First-principles data

Compound; System; Theory; Remark; Result
methylated amorphous SiO2 with 2.8 Si-CH3/nm² and 1.4 OH/nm² (model of SiOCH); B2H6 adsorbed, 1.45 nm² cell; transition-state theory on rev-vdW-DF2//r2SCAN+rVV10; "not checked against measurements; one patch of a glass that a learned potential made; the slab may have a lower form"; "Arrhenius activation energy E_a,des for desorption of the intact molecule, T = 250 °C 0.29 eV; 150 °C rate constant for desorption as the intact molecule, as log10(k/s⁻¹) 11.3; 250 °C rate constant for desorption as the intact molecule, as log10(k/s⁻¹) 12.0; 350 °C rate constant for desorption as the intact molecule, as log10(k/s⁻¹) 12.4; 450 °C rate constant for desorption as the intact molecule, as log10(k/s⁻¹) 12.7"
amorphous Si3N4 with 4.3 NH2 and 4.3 NH per nm²; "bis(cyclopentadienyl)dihydridomolybdenum adsorbed on a full inhibitor layer of acetylacetone (enol) (bound by Hacac + NH2* → C5H7O2* + NH3; 3.4 per nm²), less one molecule per cell,, 1.16 nm² cell"; transition-state theory on rev-vdW-DF2//r2SCAN+rVV10; "not checked against measurements; one patch of a glass that a learned potential made; the slab has a lower form; with estimated vibrations"; "Arrhenius activation energy E_a,des for desorption of the intact molecule, T = 250 °C 0.55 eV; 150 °C rate constant for desorption as the intact molecule, as log10(k/s⁻¹) 10.4; 250 °C rate constant for desorption as the intact molecule, as log10(k/s⁻¹) 11.7; 350 °C rate constant for desorption as the intact molecule, as log10(k/s⁻¹) 12.5"
bare Ru(0001) surface; "(cyclopentadienyl)tris(dimethylamido)hafnium adsorbed on a full inhibitor layer of HCOOH (bound by HCOOH → CHO2* + ½ H2; 7.6 per nm²), less one molecule per cell,, 1.57 nm² cell"; transition-state theory on optB88-vdW//r2SCAN+rVV10; "not checked against measurements; with estimated vibrations"; "Arrhenius activation energy E_a,des for desorption of the intact molecule, T = 250 °C 1.09 eV; 150 °C rate constant for desorption as the intact molecule, as log10(k/s⁻¹) 6.2; 250 °C rate constant for desorption as the intact molecule, as log10(k/s⁻¹) 8.7; 350 °C rate constant for desorption as the intact molecule, as log10(k/s⁻¹) 10.3"
bare W(110); "MoCl5 adsorbed on a full inhibitor layer of ethanethiol (bound by EtSH → C2H5S* + ½ H2; 6.1 per nm²), 1.48 nm² cell"; transition-state theory on r2SCAN+rVV10; "not checked against measurements; each molecule is taken to wait as the bound ion; the adsorbed precursor is ionized, so this holds only at about one per cell; with estimated vibrations"; "Arrhenius activation energy E_a,des for desorption of the intact molecule, T = 400 °C 1.86 eV; log10 of the prefactor of molecular desorption in s⁻¹ at 400 °C 16.8; 250 °C rate constant for desorption as the intact molecule, as log10(k/s⁻¹) -1.1; 400 °C rate constant for desorption as the intact molecule, as log10(k/s⁻¹) 2.9; 550 °C rate constant for desorption as the intact molecule, as log10(k/s⁻¹) 5.4"